Computed values

Formula & Space group & Theory & Result \\
\hline
tetragonal Fe6CoSi & P4/mmm & SevenNet-0 (machine-learned potential) & formation energy from the elements -0.18 eV atom⁻¹ \\
tetragonal CoNi5In2 & I4/mmm & SevenNet-l3i5 (machine-learned potential) & shear modulus (VRH average) 54.50 GPa; isotropic Young's modulus in the Voigt–Reuss–Hill (VRH) scheme 146.5 GPa; single-crystal elastic constant C11 243.6 GPa; single-crystal elastic constant C12 90.92 GPa; single-crystal elastic constant C13 134.2 GPa; single-crystal elastic constant C33 201.6 GPa \\
orthorhombic ZrRhPdCu & Pmmm & sX-LDA & DOS within ~0.2 eV of EF 0.192 states/eV per atom \\
trigonal RuCoPbO6 & P312 & r2SCAN-L & net magnetic moment μ 0.13 Bohr magnetons per atom \\